Calculated properties

At the r2SCAN+rVV10 level, a Mo dopant on a Ge site in ordered GeSe₀.₂₅S₀.₇₅ (P-1) (ordered alloy, Wyckoff position 2i, coordinated by 3 S at an average distance of 2.44 Å) (remark: the spin is unsure) shows a local moment on the Mo atom (charge -1, in its PAW sphere) of 0.95 μB.